{"compound": "Cu2GeS3 (copper germanium sulfide)", "space_group": "Imm2", "system": "S self-interstitial, in the growth limit that most favours this defect", "method": "r2SCAN with HSE06 band edges", "remark": "further charges may be stable", "formation energy with Fermi level at valence band top (charge 0) [eV]": 2.34}
{"compound": "La2Mg4RhIr", "space_group": "Amm2", "system": "(100) surface, ending in half a plane of Mg over LaRh", "method": "DFT-r2SCAN", "work function [eV]": 3.2}
{"compound": "Sr2InTaO6", "space_group": "C2/m", "system": "(11-1) surface, ending in Sr2O2 over O, from the bulk band edges", "method": "DFT-HSE06", "ionization potential [eV]": 5.3}
{"compound": "Sc2Se3 (scandium(III) selenide)", "space_group": "Fddd", "method": "DFT-r2SCAN", "volume [Å³ per atom]": 24}